First-principles data

crystal  symmetry  case  method  harmonic average of the effective mass of holes over crystal directions [m_e]
TlAlH4  I4/mcm  +3% biaxial strain in the (001) plane  GLLB-SC  0.424